Calculated properties

formula & functional & remark & result \\
\hline
amorphous SiO$_{2}$–Al$_{2}$O$_{3}$–Y$_{2}$O$_{3}$ (52.9 mol% SiO$_{2}$, 25.7 mol% Al$_{2}$O$_{3}$, 21.3 mol% Y$_{2}$O$_{3}$) & r²SCAN+rVV10 & a learned potential made the glass & density 3.538 g/cm³; Young's modulus 106 GPa; mean coordination of the cations 4.92; mean bond length 1.962 Å; formation energy -3.32 eV/atom \\
amorphous HfO$_{2}$–SrO (76 mol% HfO$_{2}$, 24 mol% SrO) & r²SCAN+rVV10 & a learned potential made the glass & density 8.196 g/cm³; Young's modulus 117 GPa; mean coordination of the cations 6.47; mean bond length 2.230 Å; formation energy -3.66 eV/atom \\
amorphous Sb46Te54 & r²SCAN+rVV10 & a learned potential made the glass & density 5.893 g/cm³; Young's modulus 20.4 GPa; mean coordination 2.75; mean bond length 2.906 Å; formation energy 0.0166 eV/atom \\
amorphous ZrO$_{2}$–BaO (60 mol% ZrO$_{2}$, 40 mol% BaO) & r²SCAN+rVV10 & a learned potential made the glass & density 5.316 g/cm³; Young's modulus 74.5 GPa; mean coordination of the cations 6.37; mean bond length 2.402 Å; formation energy -3.50 eV/atom \\
amorphous Al$_{2}$O$_{3}$–HfO$_{2}$ (40.8 mol% Al$_{2}$O$_{3}$, 59.2 mol% HfO$_{2}$) & r²SCAN+rVV10 & a learned potential made the glass & density 6.390 g/cm³; Young's modulus 170 GPa; mean coordination of the cations 5.42; mean bond length 1.959 Å; formation energy -3.45 eV/atom \\
amorphous BaO–Al$_{2}$O$_{3}$–HfO$_{2}$ (46.2 mol% BaO, 18.3 mol% Al$_{2}$O$_{3}$, 35.5 mol% HfO$_{2}$) & r²SCAN+rVV10 & a learned potential made the glass & density 5.805 g/cm³; Young's modulus 76.3 GPa; mean coordination of the cations 5.73; mean bond length 2.342 Å; formation energy -3.39 eV/atom \\
amorphous Ge$_{8}$Te$_{75}$S$_{17}$ (at.%) & r²SCAN+rVV10 & a learned potential made the glass & density 5.120 g/cm³; Young's modulus 18.0 GPa; mean coordination 2.34; mean bond length 2.666 Å; formation energy 0.0394 eV/atom \\
amorphous Hf55Si36La9 oxide & r²SCAN+rVV10 & a learned potential made the glass & density 6.464 g/cm³; Young's modulus 95.8 GPa; mean coordination of the cations 5.41; mean bond length 2.022 Å; formation energy -3.43 eV/atom \\
amorphous As29Ge16Si13Te42 & r²SCAN+rVV10 & a learned potential made the glass & density 4.832 g/cm³; Young's modulus 24.1 GPa; mean coordination 2.88; mean bond length 2.549 Å; formation energy 0.0576 eV/atom \\
amorphous SiO$_{0.58}$N$_{0.95}$ & r²SCAN+rVV10 & a learned potential made the glass & density 2.924 g/cm³; Young's modulus 202 GPa; mean coordination of the cations 4.04; mean bond length 1.711 Å; formation energy -1.68 eV/atom \\
amorphous SiO$_{2}$–La$_{2}$O$_{3}$–Ta$_{2}$O$_{5}$ (60.1 mol% SiO$_{2}$, 24.5 mol% La$_{2}$O$_{3}$, 15.4 mol% Ta$_{2}$O$_{5}$) & a learned potential & - & density 5.061 g/cm³; number density 68.05 atoms/nm³; mean coordination of the cations 5.544 \\
amorphous Ge$_{5}$As$_{23}$Se$_{72}$ (at.%) & r²SCAN+rVV10 & a learned potential made the glass & density 4.330 g/cm³; Young's modulus 14.5 GPa; mean coordination 2.33; mean bond length 2.403 Å; formation energy -0.0343 eV/atom \\